Computed values

Within r2SCAN on HSE06 geometries, Mn incorporated on the Al sublattice in w-AlN (charge -1, spin 5/2, about C3v symmetry, nucleus: Al with 4 N at 1.84 to 1.91 Å, 3.12 Å from the atom with the most spin, mean of 6 alike) is found to have a quadrupole coupling eQVzz/h of ²⁷Al of -4.41 MHz and a net spin on the atom (in its Voronoi cell) of 0.013 electrons.

Within r2SCAN on HSE06 geometries, Li incorporated on the Al sublattice in corundum (Al2O3) (charge -1, spin 1/2, about C1 symmetry, nucleus: Al with 6 O at 1.86 to 1.95 Å, 1.92 Å from the atom with the most spin) is found to have a quadrupole coupling eQVzz/h of ²⁷Al of 4.06 MHz and a net spin on the atom (in its Voronoi cell) of -0.006 electrons.